DFT results

BLYP run on PdSnS2 (palladium tin sulfide) (R-3m, No. 166), in the PdSnSe2 lattice finished: N(E) within ~0.2 eV of E_F = 0.926 states/eV per atom, Fermi velocity averaged over the Fermi surface = 4.426 10⁵ m/s
LDA run on Co3PtN (cobalt platinum nitride) (Pm-3m, No. 221) finished: N(E) within ~0.2 eV of E_F = 1.057 states/eV per atom, spin polarization near the Fermi level = -68.84 %, maximum site-projected spin moment = 1.473 μ_B
OFR2 run on intermetallic CoPtNi (Imm2, No. 44) finished: N(E) within ~0.2 eV of E_F = 0.870 states/eV per atom, Fermi velocity averaged over the Fermi surface = 3.365 10⁵ m/s, spin polarization near the Fermi level = -59.65 %, maximum site-projected spin moment = 1.871 μ_B
HSE run on Ti6Ga2As (P-62m) finished: N(E) within ~0.2 eV of E_F = 0.526 states/eV per atom
HSE run on intermetallic FeRh2In (P4/mmm, No. 123), under uniaxial strain of -1.5% in the [100] direction finished: N(E) within ~0.2 eV of E_F = 0.169 states/eV per atom, spin polarization near the Fermi level = 51.77 %, maximum site-projected spin moment = 3.743 μ_B, total energy per atom referenced to zero strain = 2.293 meV/atom, uniaxial stress (tension positive) = -3.265 GPa
BLYP run on intermetallic Ag3Al5 (Fmm2, No. 42) (remark: doubtful) finished: N(E) within ~0.2 eV of E_F = 0.348 states/eV per atom
r2SCAN+SOC run on intermetallic CdLaPt2Al2 (P-3m1, No. 164) finished: N(E) within ~0.2 eV of E_F = 0.430 states/eV per atom
AM05 run on intermetallic TaNiGa (P-62m, No. 189) finished: N(E) within ~0.2 eV of E_F = 0.474 states/eV per atom
LAK run on Ti3TaIn2 (P4/mmm) finished: N(E) within ~0.2 eV of E_F = 0.603 states/eV per atom
GGA-PBEsol run on RuNi4Al5 (P4/mmm) finished: N(E) within ~0.2 eV of E_F = 0.459 states/eV per atom, Hill-averaged shear modulus G_H = 92.49 GPa, Young's modulus (Voigt–Reuss–Hill average) = 236.8 GPa, single-crystal elastic constant C11 = 256.8 GPa, single-crystal elastic constant C12 = 139.6 GPa, single-crystal elastic constant C13 = 141.0 GPa
HSE run on intermetallic Ag4LaY (F-43m, No. 216) finished: N(E) within ~0.2 eV of E_F = 0.780 states/eV per atom
r²SCAN run on TiPdCuIn (F-43m) finished: N(E) within ~0.2 eV of E_F = 0.488 states/eV per atom, Fermi velocity averaged over the Fermi surface = 3.570 10⁵ m/s
AM05 run on intermetallic LaCoAl5 (P4/mmm, No. 123) finished: N(E) within ~0.2 eV of E_F = 0.282 states/eV per atom
TPSS run on Ta4InGeN2 (P-6m2, No. 187) finished: N(E) within ~0.2 eV of E_F = 0.414 states/eV per atom
HSEsol+SOC run on intermetallic Ag3Cu (P63/mmc, No. 194) finished: N(E) within ~0.2 eV of E_F = 0.253 states/eV per atom
PBEsol+SOC run on Mn2FeGa (F-43m), -1% biaxial strain in the (001) plane finished: N(E) within ~0.2 eV of E_F = 1.561 states/eV per atom, maximum site-projected spin moment = 2.402 μ_B, magnitude of the largest atomic orbital magnetic moment = 0.067 μ_B